Computed values

Calculations on a Si monovacancy in the vicinity of the Si₀.₇₅Ge₀.₂₅(001)/SiO₂ interface with Si₀.₇₅Ge₀.₂₅ biaxially strained to the Si lattice parameter (3.5 Å from interface 1 on the Si₀.₇₅Ge₀.₂₅ side, at a site with 1 Ge and 3 Si nearest neighbours) with HSE06 (remark: one site in one model; a metastable level; the defect moves or rebonds away from this site; a nearby site is lower; a lower state of another sort isn't counted; this method missed its lab check; includes rebonding) yield a vertical transition level relative to the valence band maximum of Si₀.₇₅Ge₀.₂₅, q = +2 → +1 of -0.20 eV and a ΔQ (+2/+1) of 11.2 amu^½ Å.